Computed values

compound  functional  singlet–triplet gap (E_S − E_T) [eV]
NV⁻ in diamond (ε = (+0.5, +0.5, 0)%, [¹³C] = 0.55%)  r2SCAN broken-symmetry total energies  0.29
neutral VV center in 3C-SiC under (+2, +2, +1.5)% strain  r2SCAN with broken-symmetry determinants  0.19